compound; symmetry; method; saturation magnetisation μ_0M_s [T]; spin polarization at the Fermi level [%]
Ti3RhPd2; Pmmm; r2SCAN meta-GGA; 0.27; 14